Simulation summary

amorphous Al2O3 with 7.2×10¹⁴ OH/cm², (ethylcyclopentadienyl)(pyrrolyl)ruthenium adsorbed, lateral cell area: 1.11 nm²; ωB97M-V//r2SCAN+rVV10 (remark: not checked against measurements; one patch of a glass that a learned potential made; the slab has a lower form); molecular adsorption energy (negative if bound) -2.09 eV